DFT results

crystal	symmetry	system	method	remark	midgap formation energy [eV]	most stable charge state with the Fermi level at midgap [e]
zinc-blende InSb	F-43m	P on Sb's site, with the pure elements as reservoirs	rev-vdW-DF2 with HSE06 band edges	an unsure finite-size correction; not checked against measurements	-0.17	0.00